Formula, Space group, System, Theory, Result
HgAs₂O₆, No. 162, free carriers (electrons), HSE06+SOC, thermoelectric power at room temperature and a carrier density of 1e+18 cm⁻³ -313 uV/K; thermoelectric power at room temperature and a carrier density of 1e+19 cm⁻³ -136 uV/K; thermoelectric power at room temperature and a carrier density of 1e+20 cm⁻³ -35 uV/K
Ba2EuTaO6, R-3, -, r2SCAN and HSE06, highest infrared-active longitudinal optical mode frequency 690 cm⁻¹